Task: estimate the transition-state theory on CCSD(T)//PBE0-D3(BJ) result for the gas-phase reaction TiF4 + NH3 → TiF3(NH2) + HF (remark: not checked against measurements; the saddle lies below the separated products; the barrier from the reactants' complex may be much higher).
Answer: log10 of the rate per molecule in s⁻¹ under 100 Pa of the co-reactant (200 °C) -4.7, log10 of the rate per molecule in s⁻¹ under 100 Pa of the co-reactant (300 °C) -3.3 and log10 of the rate per molecule in s⁻¹ under 100 Pa of the co-reactant (400 °C) -2.3

Q: What does DFT-HSE06 give for a substitutional Sb impurity at the Al site (Sb_Al) in corundum (aluminum oxide) (charge +1, spin 1/2, about C3 symmetry, nucleus: Al with 6 O at 1.83 to 2.03 Å, 2.86 Å from the atom with the most spin) (remark: this charge is never the stable one; the isotropic part lacks core polarization)?
A: The principal ²⁷Al hyperfine value (smallest in size) is -1.82 MHz, the principal ²⁷Al hyperfine value (middle in size) is -2.85 MHz and the principal ²⁷Al hyperfine value (largest in size) is -2.85 MHz.

Q: What does harmonic transition-state theory on r2SCAN+rVV10//rev-vdW-DF2 give for the reaction N2H4* → NH2NH* + H* on W(110) (remark: the same calculation in rev-vdW-DF2 missed its lab check on barriers)?
A: The log10 of the forward rate constant in s⁻¹ (200 °C) is 8.6, the log10 of the forward rate constant in s⁻¹ (300 °C) is 9.4, the log10 of the forward rate constant in s⁻¹ (400 °C) is 10.0, the log10 of the backward rate constant in s⁻¹ (300 °C, per site at unit coverages) is -4.3 and the log10 of the reaction probability per collision from the gas (300 °C) is 0.0.

Q: What does PBE0-D3(BJ)//ωB97X-D3(BJ) give for the gas-phase dissociative ionization e⁻ + ZnMe(Me-amd) → ZnMe⁺ + Me-amd + 2 e⁻ (Me-amd: N,N'-dimethylacetamidinato) (remark: not checked against measurements)?
A: The thermochemical threshold energy at 0 K is 10.82 eV.

Task: estimate the rev-vdW-DF2 with spin-orbit coupling result for a stack of α-In2Se3 (fourfold side down), α-In2Se3 (fourfold side up) and α-In2Se3 (fourfold side down) (bottom to top) in AbBcA CbAaC BcCaB stacking (sites lettered from the bottom, anions in capitals) (remark: not checked against measurements).
Answer: share of the conduction band minimum on layer 2 from the bottom 42 % and share of the conduction band minimum on layer 3 from the bottom 36 %

Q: What does PBEsol (partly with r2SCAN force constants) + T-matrix and Boltzmann transport give for a vacancy on As's site in zinc-blende GaAs (F-43m) (charge +1, no free-carrier scattering, 1e20 defects/cm³) (remark: the same calculation in r2SCAN missed its lab check on dopants that give free carriers; the defect's scattering is probably a little low; a lower structure may have been missed; this charge state may not be the stable one)?
A: The lattice thermal conductivity at 200 K is 17.7 W/(m K), the lattice thermal conductivity at 400 K is 10.9 W/(m K) and the lattice thermal conductivity at 600 K is 8.10 W/(m K).

Q: What does B2GP-PLYP-D3(BJ)//ωB97X-D3(BJ) give for the gas-phase dissociative electron attachment e⁻ + InCl2(OMe) → InCl2⁻ + OCH3 (remark: not checked against measurements)?
A: The thermochemical threshold energy at 0 K is -0.47 eV.

Q: What does transition-state theory on optB88-vdW//r2SCAN+rVV10 give for the reaction Si(nBu)(OH)3 → C4H11O3Si* + H* (by C-H scission; Si(nBu)(OH)3 = butyltrihydroxysilane) on bare Cu(111) (0.88 nm² cell, gas at 10 Pa) (remark: r2SCAN+rVV10 missed its lab check on sticking probabilities; crowded by its periodic images; with estimated vibrations)?
A: The log10 of the rate constant of the reaction from the adsorbed state in s⁻¹ (250 °C) is -1.7.

Q: What does PBEsol on r2SCAN+rVV10 geometries give for La in place of Zr paired with a vacancy of O at the 180° domain wall on (010) in polar orthorhombic (Pca21) ZrO2 (with the tetragonal pattern reversed and the polar layers in register, which is locally Pbca, charge +1, defect at (0, 0, 0) and (-0.25, -0.25, -0.25) of the non-polar parent's cell, 3-fold O site, one defect per 54 Å² of wall, wall moving with oxygen crossing the cation plane) (remark: not checked against measurements)?
A: The barrier for the same area of wall without the defect is 0.650 eV.

Task: estimate the DFT-r2SCAN result for an O atom (bonded to 3 In and 1 Ga; 3.48 Å from the defect) at interstitial H (charge -1; as H on metal; nearest metals In at 1.8 Å, In at 2.7 Å, In at 2.7 Å, In at 3.1 Å and In at 3.1 Å) in amorphous InGaZnO_x (In/Ga/Zn molar ratio 10/1/1) (remark: such values missed their lab check; a learned potential made the glass; usually not the lowest form at this charge).
Answer: quadrupole coupling C_Q of ¹⁷O 1.27 MHz and field-gradient asymmetry η 0.86

Task: estimate the DFT-PBEsol result for polar orthorhombic (Pca21) ZrO2 with Bi on 18.8% of the cation sites and compensating vacancies on 4.69% of the O sites (stress-free, one quasi-random Zr26Bi6O61 cell, single domain, axis 1 the long one and 3 along the polarization as counted from fluorite) (remark: not checked against measurements; a more distorted form of the stress-free polar phase is lower).
Answer: piezoelectric constant e33 -1.06 C/m², piezoelectric constant e31 -1.72 C/m², piezoelectric constant e32 -2.48 C/m², piezoelectric constant e15 -0.32 C/m² and piezoelectric constant e24 0.45 C/m²

Q: What does ωB97M(2)//PBE0-D3(BJ) give for the gas-phase reaction SiH3(NMe2) → SiH2(NMe2) + H?
A: The bond dissociation enthalpy at 298 K is 374.4 kJ/mol.

Task: estimate the LAK on r2SCAN geometries result for an In atom (bonded to 5 O and 1 H; to 6 O without the defect; 2.04 Å from the defect) at an O vacancy holding two H (charge +2; as one H on metal and a hydroxyl; the missing O was bonded to 2 In and 1 Ga; nearest metals Ga at 1.9 Å, In at 2.0 Å, In at 2.3 Å, Ga at 3.3 Å and Zn at 3.6 Å) in InGaZnO4 quenched into the amorphous state at 3 K ps⁻¹ (remark: such values missed their lab check, which had only other elements; a learned potential made the glass; the sign means little, as η is near 1).
Answer: quadrupole coupling C_Q of ¹¹⁵In 155 MHz

Q: What does vdW-DF2 give for SiH(NMe2)3 adsorbed on TiN(111), with a full layer of O in the places of the next N, and H on one O in three (coverage 1.08 per nm², intact) (remark: not checked against measurements; an idealized termination)?
A: The adsorption energy (negative if bound) is -0.96 eV.

Q: What does B2GP-PLYP-D3(BJ)//ωB97X-D3(BJ) give for the gas-phase dissociative ionization e⁻ + MoCp(CO)2(NO) → MoCp(CO)(NO)⁺ + CO + 2 e⁻ (remark: not checked against measurements; the double hybrid and the other functionals disagree; spin-contaminated)?
A: The thermochemical threshold energy at 0 K is 10.22 eV.

Q: What does ωB97M-V without VV10//ωB97X-D3(BJ) give for gaseous Ge(SiH3)3 (name: tris(silyl)germanium)?
A: The dipole moment is 0.03 D.

Task: estimate the HSE06-D3(BJ)//r2SCAN+rVV10 result for the reaction O-H* + Hf(NEtMe)4 → O-Hf(NEtMe)3* + HNEtMe (Hf(NEtMe)4 = tetrakis(ethylmethylamido)hafnium) at a full inhibitor layer of (dimethylamino)trimethylsilane (bound by SiMe3(NMe2) + H* → SiC3H9* + C2H7N; 2.8 per nm²) on a-SiO2 slab with 4.1 surface OH per nm² (A = 1.45 nm² per cell) (remark: not checked against measurements; one patch of a glass that a learned potential made; the slab has a lower form).
Answer: reaction energy (from the separated reactants to the adsorbed products) 0.80 eV

Q: What does RPBE on r2SCAN+rVV10 geometries give for one Ta atom on free-standing pristine monolayer 1H-MoTe2 (remark: the same calculation in r2SCAN+rVV10 missed its lab check)?
A: The binding energy (at its deepest site, against the free atom, positive if bound) is 5.27 eV.

Task: estimate the CCSD(T)//ωB97X-D3(BJ) result for the gas-phase dissociative electron attachment e⁻ + Mg(tBu)Cl → MgCl + tBu⁻ (remark: not checked against measurements).
Answer: thermochemical threshold energy at 0 K 2.16 eV

Task: estimate the rev-vdW-DF2 result for an ordered monolayer of the phosphonic acid C4H11O3P (R-PO(OH)2 → RPO3H* + H*, R = butyl, H* on a surface anion) on bare monoclinic HfO2(-111) (2.29 molecules per nm², 1 per cell) (remark: not checked against measurements; protons moved, so the layer isn't quite the equation's product).
Answer: reaction energy per molecule (from the uncoated surface and the gas, negative if favourable) -3.85 eV and reaction energy per area (from the uncoated surface and the gas, negative if favourable) -8.8 eV/nm²

Task: estimate the HSE06 on r2SCAN geometries result for a Zn atom (bonded to 4 O at 1.87 to 2.08 Å) in amorphous InGaZnO_x (In/Ga/Zn molar ratio 1/1/2) (melt-quench model no. 4, without defects) (remark: such values missed their lab check; a learned potential made the glass).
Answer: quadrupole coupling C_Q of ⁶⁷Zn -28.2 MHz

Task: estimate the r2SCAN-D4//PBE0-D3(BJ) result for the gas-phase reaction CH3N(CH3)CH2CH2NCH2 → HN(CH3)2 + CH2CHNCH2 (remark: not checked against measurements).
Answer: reaction enthalpy at 298 K 60.6 kJ/mol

Q: What does r2SCAN+rVV10 on rev-vdW-DF2 geometries give for an ordered monolayer of the carboxylic acid C13H10O2 (R-COOH → RCOO* + ½ H2, R = biphenyl-4-yl) on bare Mo(110) surface (areal density 4.09 nm⁻², 2-molecule supercell) (remark: this kind of calculation missed its lab check; such changes were mostly too negative; a carboxylate has bent over, and binds through its carbon too)?
A: The change in work function on coating is -0.98 eV.

Q: What does optB88-vdW//rev-vdW-DF2 give for the formation of Al(N(CH3)2)2Cl* and Ta(CH3)3Cl* from Al(N(CH3)2)2* and Ta(CH3)3Cl2* on the Al termination of Al3Ta(110) (remark: this method puts whole depositions too far uphill; an adsorbed state has a lower form, perhaps behind a barrier)?
A: The reaction energy (each species adsorbed separately) is -2.33 eV.

Q: What does rev-vdW-DF2//r2SCAN+rVV10 give for the removal of one surface atom as Ru(g) on Ru(0001) slab, initially bare, with Br surface coverage of 5.3 atoms per square nanometre (surface area of 0.76 nm² per cell) (remark: not checked against measurements; an upper bound)?
A: The removal energy (at the easiest site found, with any ligands taken from the surface) is 8.62 eV.

Q: What does DFT-HSE06 give for interstitial Ti inside the layer in free-standing monolayer 2H-MoS2 (remark: the same atoms are lower as another defect; such sites, shapes and spins missed their lab check)?
A: The net spin moment (charge -1) is 1 μB, the distance from the Ti atom to its nearest neighbour, S (charge -1) is 2.27 Å, the Bader charge of the Ti atom (charge -1) is 1.50 e, the net spin moment (charge -2) is 0.0 μB, the distance from the Ti atom to its nearest neighbour, Mo (charge -2) is 2.20 Å and the Bader charge of the Ti atom (charge -2) is 1.42 e.

Task: estimate the r2SCAN+rVV10 result for the reaction GaCH3(g) → GaCH3* (adsorption of a growth species) on pristine AlN(11-20) (in-plane supercell area of 1.07 nm²).
Answer: change in the cell's outward dipole (with the molecule adsorbed, from the slab before adsorption) 0.17 e Å

Q: What does ωB97M(2)//PBE0-D3(BJ) give for the gas-phase reaction Ir(thd)(cod) + H2 → IrH(cod) + Hthd (cod: 1,5-cyclooctadiene, thd: 2,2,6,6-tetramethyl-3,5-heptanedionato) (remark: not checked against measurements)?
A: The reaction enthalpy at 298 K is 208.6 kJ/mol.

Q: What does r2SCAN on r2SCAN+rVV10 geometries give for a B atom (bonded to 3 Cl, and to Si of the surface) of intact adsorbed BCl3 on clean (010)-oriented NiSi surface (Pnma convention, b shorter than a and c) (θ = 0.89 nm⁻²) (remark: the thin slab distorts; the surface is metastable, as it has a lower form; at best metastable, as a reacted form is lower)?
A: The Bader charge of B (ground state) is 0.92 e, the Bader charge of B (with the core hole, counting its charge) is -0.10 e and the adsorbate's gain of Bader electrons with the core hole (which overstates the charge transfer) is 0.78.

Q: What does r2SCAN+rVV10//rev-vdW-DF2 give for [Al(CH3CH(CH2)CH3)2(acac)](ad) → [Al(CH3CH(CH2)CH3)(acac)](ad) + CH3CH(CH2)CH3(ad) on CoAl(110) (Al/Co termination) (acac: acetylacetonate) (remark: this method puts whole depositions too far uphill; the program warned about an electronic state; the slab's lower magnetic state isn't used)?
A: The reaction energy (each species adsorbed separately) is -0.84 eV.

Q: What does DFT-r2SCAN give for an interstitial N2 molecule in amorphous In-Zn oxide (In:Zn = 1:1) (charge 0, as an N2 molecule, with N bonded to Zn at 2.36 Å, and N bonded to Zn at 2.37 Å) (remark: a learned potential made the glass)?
A: The N-N bond length is 1.098 Å, the highest harmonic wavenumber of the defect's atoms, with the host held is 2330 cm-1 and the mean Bader charge of that N is -0.08 e.

Q: What does r2SCAN-D4//ωB97X-D3(BJ) give for the gas-phase dissociative electron attachment e⁻ + Hf(NMe2)2(OEt) → Hf(NMe2)2 + OEt⁻ (remark: not checked against measurements)?
A: The thermochemical threshold energy at 0 K is 3.62 eV.